Q: What does GW (G₀W₀@r²SCAN) give for orthorhombic Li<sub>9</sub>BiSb<sub>2</sub>(0 0 1) surface [Immm] (6.9 Å thick film)?
A: The theoretical minimum vertical band gap is 1.504 eV.

Q: What does HSE06@PBE give for a 2D sheet of monoclinic Sn<sub>3</sub>S<sub>4</sub>Se<sub>2</sub> [C2/m] (1-layer slab)?
A: The theoretical minimum vertical band gap is 1.760 eV.

Task: estimate the HSE06 hybrid DFT result for monoclinic CuSnBiTe<sub>3</sub>(1 1 0) surface [P2<sub>1</sub>/m] (7.7 Å thick film).
Answer: theoretical minimum vertical band gap 1.144 eV

Q: What does HSE06 hybrid DFT give for orthorhombic BeHgS<sub>2</sub>(1 0 0) surface [Pna2<sub>1</sub>] (9.6 Å thick film)?
A: The theoretical minimum vertical band gap is 2.792 eV.

Q: What does HISS give for trigonal SrAg<sub>2</sub>Te<sub>2</sub>(10-11) surface [P-3m1] (7.1 Å thick film)?
A: The theoretical minimum vertical band gap is 2.455 eV.

Task: estimate the r2SCAN meta-GGA result for Sr2NF [Fd-3m].
Answer: theoretical minimum vertical band gap 1.757 eV

Q: What does HSE06 hybrid DFT give for the (010) surface of Al5P2As2Sb [Cm] (6.0 Å film)?
A: The theoretical minimum vertical band gap is 1.016 eV.

Task: estimate the HSE06 hybrid DFT result for Ag3AsSe4 [Pmn21].
Answer: theoretical minimum vertical band gap 0.763 eV

Q: What does HISS+SOC give for the (010) surface of HgGeSe [P21/m] (9.9 Å film)?
A: The theoretical minimum vertical band gap is 0.961 eV.

Task: estimate the HSE06 hybrid DFT result for orthorhombic Ba<sub>4</sub>P<sub>2</sub>O(1 1 0) surface [Cmce] (16.2 Å thick film).
Answer: theoretical minimum vertical band gap 1.546 eV

Q: What does HSE12s give for a 2D sheet of monoclinic SbSe<sub>2</sub> [C2/m] (1-layer slab)?
A: The theoretical minimum vertical band gap is 2.307 eV.

Task: estimate the HSE06 hybrid DFT result for the (11-20) surface of Sc4SnC2Se [P-6m2] (8.5 Å film).
Answer: theoretical minimum vertical band gap 0.516 eV

Q: What does r²SCAN+SOC give for tetragonal AuGaSe<sub>2</sub> [P4<sub>2</sub>/m]?
A: The theoretical minimum vertical band gap is 3.009 eV.

Task: estimate the HSEsol result for rhombohedral CaZrO<sub>3</sub>(11-20) surface [R3c] (8.4 Å thick film).
Answer: theoretical minimum vertical band gap 5.128 eV

Task: estimate the HSE06 hybrid DFT result for rhombohedral FrKCl<sub>2</sub>(11-20) surface [R-3m] (7.0 Å thick film).
Answer: theoretical minimum vertical band gap 4.865 eV

Task: estimate the HSE06 hybrid DFT result for LiNbO3-type MgSnO<sub>3</sub>.
Answer: theoretical minimum vertical band gap 4.335 eV

Task: estimate the MGGAC result for a sheet of HfS2 [R-3m] (1 layer).
Answer: theoretical minimum vertical band gap 2.709 eV

Q: What does r²SCAN+D4 give for monoclinic CsRbHOCl(0 1 0) surface [Cm] (12.9 Å thick film)?
A: The theoretical minimum vertical band gap is 2.825 eV.

Q: What does HSE06 hybrid DFT give for monoclinic ordered AlP<sub>0.4</sub>As<sub>0.6</sub>(1 0 0) surface [C2] (13.3 Å thick film)?
A: The theoretical minimum vertical band gap is 1.108 eV.

Q: What does optPBE-vdW give for tetragonal K<sub>2</sub>LaReN<sub>4</sub>(1 0 0) surface [I-4] (15.2 Å thick film)?
A: The theoretical minimum vertical band gap is 1.542 eV.

Task: estimate the HISS result for orthorhombic BeCdSe<sub>2</sub>(1 0 0) surface [Pna2<sub>1</sub>] (13.5 Å thick film).
Answer: theoretical minimum vertical band gap 3.287 eV

Q: What does DFT-LDA give for orthorhombic CsPdCl<sub>3</sub> [Ibam]?
A: The theoretical minimum vertical band gap is 1.330 eV.

Task: estimate the AM05 result for the (010) surface of TiGeN2O [Cc] (12.0 Å film).
Answer: theoretical minimum vertical band gap 1.966 eV

Q: What does HSE06 hybrid DFT give for MgAg2SiSSe3 [Cm]?
A: The theoretical minimum vertical band gap is 1.978 eV and the direction-averaged hole mass m<sub>h</sub> (harmonic mean) is 0.797 m0.